DFT results

HfAuN in Pmmn / PBEsol / density of states within about 0.2 eV of the Fermi level 0.148 states/eV per atom
ScAgCuIn in F-43m, No. 216 / HSE06 (remark: doubtful: it includes the strain energy of another functional's geometry) / energy of formation -0.35 eV per atom
Pd4Zn2GaSn in P4/mmm, No. 123, neutral gallium on the zinc site (GaZn) (14-fold site), vs. pure elements, 32 atoms/cell / r2SCAN+SOC / defect formation energy 0.25 eV
beta-RbCrCl3 / HSE06 (remark: not the ground state) / lattice constant a 12.39 Å / lattice constant b 7.118 Å / lattice constant c 6.479 Å / density 2.850 g/cm³ / mean distance to the nearest neighbour 2.577 Å / β of the conventional cell 96.01 °
HgN2(010) in C2/m, No. 12, 8.7 Å thick / HSE06 / ionization potential 4.97 eV
Sc5SbSe4 in C2/m, Te substituting for Se (site 1 of 2), 1 in 12 / OFR2 (remark: doubtful: it includes the strain energy of another functional's geometry) / substitution energy 0.98 eV
RuIr3 in R-3m, No. 166 / r2SCAN / lattice constant a 2.712 Å / lattice constant c 26.60 Å / density 19.93 g/cm³ / mean distance to the nearest neighbour 2.690 Å / shortest distance between two atoms 2.683 Å
wurtzite aluminum nitride, antimony incorporated on the aluminum sublattice (SbAl), 1 out of 36 / PBEsol / substitution energy 6.50 eV
Sc5SnBi4(110) in I4/m, No. 87, 13.2 Å thick / HSE06 / density of states within about 0.2 eV of the Fermi level 0.311 states/eV per atom
KSrNb2O6F in Immm, neutral O vacancy (site 2 of 4), 44-atom cell / PBEsol (remark: doubtful) / theoretical widest gap near the Fermi level 2.059 eV
K2HgSiTe4 in I-42m, No. 121 / rev-vdW-DF2 / theoretical widest gap near the Fermi level 0.759 eV / theoretical gap between filled and empty levels 0.759 eV
Mn2CoNi5 in P4/mmm, Fe substituting for Mn (next to 12 Ni), 1 in 8 / PET-OMat-S (machine-learned potential) / substitution energy 0.09 eV
cubic yttria in Ia-3, No. 206, gadolinium incorporated on the yttrium sublattice (GdY) (site 2 of 2), 1 out of 16 / PBEsol / net spin moment of the cell 7 μB / largest spin moment on one atom 6.842 μB
Cu2SnBr6 in R-3, No. 148, free-standing 2D crystal, 4-layer / HISS / ionization potential 7.25 eV
MgYNi2Si2(11-20) in P-3m1, No. 164, 4.0 Å thick / r2SCAN / mean distance to the nearest neighbour 2.410 Å / distance between the film's outermost nuclei 2.923 Å / shortest distance between two atoms 2.254 Å
YAlSn2 in P4/mmm, No. 123 / AM05 / density of states within about 0.4 eV of the Fermi level 0.468 states/eV per atom
WCo2Pt in I-4m2, No. 119 / r2SCAN+rVV10 / net moment 0.64 μB per atom
PtNiCu3(010) in Imm2, No. 44, 3.5 Å thick / PBEsol / surface energy 2.04 J/m²
Sc6GeTe5(100) in C2/m, No. 12, 10.0 Å thick / SOGGA (remark: doubtful: it includes the strain energy of another functional's geometry) / surface energy 1.02 J/m²
TiTaWMo in F-43m, neutral Mo-on-W antisite, 32-atom cell, from the pure elements / r2SCAN+SOC / defect formation energy -0.30 eV
Hf2GaN in R3m, No. 160 / vdW-DF3-opt1 / density of states within about 0.2 eV of the Fermi level 0.361 states/eV per atom / mean Fermi velocity 4.954 10⁵ m/s
La2Ru3Ni in R-3m, No. 166, neutral ruthenium on the lanthanum site (RuLa), 24-atom supercell / r2SCAN+rVV10 / density of states within about 0.4 eV of the Fermi level 1.013 states/eV per atom
Pd2AuAg2In2 in C2/m, (100) surface, 9.1 Å film / HSE03 / theoretical band gap 0.00 eV
K2NiF4-type strontium orthotitanate, gadolinium incorporated on the titanium sublattice (GdTi), 1 out of 5 / GAM (remark: doubtful: it includes the strain energy of another functional's geometry) / substitution energy 3.29 eV
MnRh5Cu2 in I4/mmm, (100) surface, 3.8 Å film / PBEsol / density of states within about 0.2 eV of the Fermi level 1.699 states/eV per atom / spin polarisation near the Fermi level 18.54 % / largest spin moment on one atom 3.255 μB
BaLaAu4 in P6/mmm, No. 191 / PBEsol / volume 25.5 Å³ per atom
BaSr3O3 in R3m / PBEsol / bulk modulus 41 GPa
Mn2NiAl3 in P4/mmm, (110) surface, 7.8 Å film / PBEsol+DMFT / largest lasting moment of a d shell in the paramagnet 3.327 μB / largest instantaneous moment of a d shell 3.504 μB
Mg2Ga5 in I4/mmm, Cu substituting for Mg, 1 in 12 / HSE06 (remark: doubtful: it includes the strain energy of another functional's geometry) / substitution energy 0.75 eV
InAl4P5 in I-4, No. 82 / PET-OMat-S (machine-learned potential) / shear modulus (Hill average) 43.70 GPa / Young's modulus (Hill average) 110.2 GPa / elastic constant C11 126.1 GPa / elastic constant C12 47.32 GPa / elastic constant C13 57.15 GPa / elastic constant C33 117.5 GPa
Ga3Al2As4Sb(010) in Cm, No. 8, 8.2 Å thick / HSE06 / theoretical band gap 1.56 eV
CaAgCuSi2 in I-4m2, No. 119 / PBEsol / volume 17.2 Å³ per atom